DFT results

According to r²SCAN+rVV10, lanthanum and tantalum co-doped tetragonal-phase ZrO₂ (P42/nmc), at 6.25% and 6.25% of cation sites, respectively (σ = 0, single SQS configuration, Zr₂₈La₂Ta₂O₆₄) (remark: not checked against measurements) has a K_VRH of 180 GPa and a Hill-averaged shear modulus of 60 GPa.